{"formula": "Zr4CrBi2", "sg": "I4/mcm", "xc": "r2SCAN", "density [g/cm³]": 8.14}
{"formula": "CaAl3Ge", "sg": "I4mm", "xc": "r2SCAN", "mean interband ε2 from 800 to 2500 nm": 25}
{"formula": "Sc2MgSn2", "sg": "Cmc21", "xc": "HSE06", "calculated band gap with spin-orbit coupling [eV]": 0.00}
{"formula": "V7Ge", "sg": "I4/mmm", "xc": "r2SCAN", "plasma frequency [eV]": 2.09, "rms Fermi velocity [×10⁵ m/s]": 1.60, "resistivity times mean free path [×10⁻¹⁶ Ω m²]": 19.7, "lowest plasma frequency [eV]": 1.94, "highest plasma frequency [eV]": 2.16, "resistivity times mean free path along best axis [×10⁻¹⁶ Ω m²]": 18.8}